Calculations on Nb3VGa2C2 (P3m1) with SevenNet-0 (machine-learned potential) yield an elastic stiffness c44 of 53.07 GPa, a Poisson's ratio (Hill) of 0.368, a longitudinal sound speed in the polycrystalline material of 5.645 km/s, a S-wave velocity of the polycrystalline material of 2.582 km/s and a Θ$_D$ (elastic) of 357.9 K.